Simulation summary

Crystal  Symmetry  System  Functional  Result
TiAl intermetallic  C2/m  (001) facet, film 4.3 angstroms in thickness  DFT (PBEsol)  mean NN distance 2.659 Å; film thickness t from the outermost nuclear positions 2.420 Å; separation of the closest pair of atoms 2.620 Å
Al5InP3As3  Cm  (010) surface, 17.9 Å film  DFT (PBEsol)  mean NN distance 2.399 Å; film thickness t from the outermost nuclear positions 16.94 Å; separation of the closest pair of atoms 2.338 Å
WPtNi intermetallic  Imm2  (100) facet, film 5.4 angstroms in thickness  DFT (PBEsol)  mean NN distance 2.495 Å; film thickness t from the outermost nuclear positions 3.978 Å; separation of the closest pair of atoms 2.472 Å
HfTiS2Se2  Cm  sheet, 1 layer  PBE+D3(BJ)  mean NN distance 2.494 Å; separation of the outermost nuclei along the surface normal 3.199 Å; lattice parameter a 3.556 Å; unit cell dimension b 6.158 Å
L11 NiCu  -  (11-20) facet, film 6.2 angstroms in thickness  DFT (PBEsol)  mean NN distance 2.394 Å; film thickness t from the outermost nuclear positions 4.920 Å; separation of the closest pair of atoms 2.339 Å
Sn2SeTe  C2/m  sheet, 2 layers  rev-vdW-DF2  mean NN distance 2.836 Å; separation of the outermost nuclei along the surface normal 9.196 Å; mean spacing of neighbouring layers 6.056 Å
magnesium oxide (MgO)  Fm-3m  (001) facet, film 8.5 angstroms in thickness  DFT (PBE)  mean NN distance 2.118 Å; film thickness t from the outermost nuclear positions 6.435 Å; separation of the closest pair of atoms 2.108 Å
Heusler MnNi2Sn  -  (110) facet, film 6.3 angstroms in thickness  DFT (PBEsol)  mean NN distance 2.512 Å; film thickness t from the outermost nuclear positions 4.611 Å; separation of the closest pair of atoms 2.449 Å
Heusler TiRu2Al  Fm-3m  (110) facet, film 12.8 angstroms in thickness  DFT (PBEsol)  mean NN distance 2.556 Å; film thickness t from the outermost nuclear positions 10.71 Å; separation of the closest pair of atoms 2.502 Å
SrZnPF  -  (100) film, about 8 Å thick, with Mg for the outermost Zn  DFT (PBE)  mean NN distance 2.411 Å; separation of the outermost nuclei along the surface normal 6.371 Å; distance from a substituent to the closest unsubstituted atom of the slab 2.409 Å
yttrium scandium indium nitride (Y2Sc2InN5)  I4/mmm  (110) facet, film 7.1 angstroms in thickness  DFT (PBE)  mean NN distance 2.259 Å; film thickness t from the outermost nuclear positions 4.813 Å; separation of the closest pair of atoms 2.181 Å
cobalt nickel silicide (CoNiSi4)  -  (100) thin film, approximately 8 Å thick, {110} in cubic notation, with platinum replacing the outermost cobalt  DFT (PBEsol)  mean NN distance 2.306 Å; separation of the outermost nuclei along the surface normal 5.936 Å; distance from a substituent to the closest unsubstituted atom of the slab 2.443 Å
ordered In0.25Al0.75  Pmmm  (110) facet, film 4.8 angstroms in thickness  DFT (PBE)  mean NN distance 2.912 Å; film thickness t from the outermost nuclear positions 2.810 Å; separation of the closest pair of atoms 2.845 Å
niobium carbide (Nb2C)  P-3m1  (10-10) facet, film 8.1 angstroms in thickness  DFT (PBE)  mean NN distance 2.148 Å; film thickness t from the outermost nuclear positions 6.724 Å; separation of the closest pair of atoms 2.098 Å
corundum-type Ti2O3  R-3c  (0001) surface, 7.0 Å film  DFT (PBE)  mean NN distance 1.926 Å; film thickness t from the outermost nuclear positions 5.624 Å; separation of the closest pair of atoms 1.830 Å
ordered Sn0.5Ge0.5Se2  C2/m  2D slab, number of layers: 1  PBE+D3(BJ)  mean NN distance 2.612 Å; separation of the outermost nuclei along the surface normal 3.151 Å; lattice parameter a 3.716 Å; unit cell dimension b 6.438 Å
strontium copper oxide (SrCu2O3)  Cmmm  (100) facet, film 3.9 angstroms in thickness  DFT (PBEsol)  mean NN distance 1.936 Å; film thickness t from the outermost nuclear positions 2.270 Å; separation of the closest pair of atoms 1.829 Å
NbWMoC3  Amm2  (010) surface, 5.9 Å film  DFT (PBE)  mean NN distance 2.101 Å; film thickness t from the outermost nuclear positions 4.369 Å; separation of the closest pair of atoms 2.007 Å
MoPtNi  Imm2  (100) surface, 5.4 Å film  DFT (PBEsol)  mean NN distance 2.494 Å; film thickness t from the outermost nuclear positions 3.874 Å; separation of the closest pair of atoms 2.473 Å
ZrTiGe2Si2  C2  (100) surface, 4.4 Å film  DFT (PBE)  mean NN distance 2.507 Å; film thickness t from the outermost nuclear positions 4.019 Å; separation of the closest pair of atoms 2.446 Å
Mo3NbV2S12  -  sheet  DFT (PBE)  mean NN distance 2.383 Å; separation of the outermost nuclei along the surface normal 3.122 Å; lattice parameter a 6.448 Å; unit cell dimension b 8.524 Å; mean V–neighbor distance (6 nearest neighbors) 2.366 Å; mean Nb–neighbor distance (6 nearest neighbors) 2.457 Å
ordered Hf0.8Zr0.2Se2  C2/m  2D slab, 2-layer-thick film  r2SCAN+D3(BJ)  mean NN distance 2.664 Å; separation of the outermost nuclei along the surface normal 9.349 Å; mean spacing of neighbouring layers 6.217 Å
Al3Ga3As4Sb2  Cm  (010) facet, film 12.5 angstroms in thickness  r2SCAN meta-GGA  mean NN distance 2.483 Å; film thickness t from the outermost nuclear positions 10.80 Å; separation of the closest pair of atoms 2.444 Å
Cu3Al intermetallic  P2_1/m  (010) facet, film 5.4 angstroms in thickness  DFT (PBEsol)  mean NN distance 2.425 Å; film thickness t from the outermost nuclear positions 4.136 Å; separation of the closest pair of atoms 2.411 Å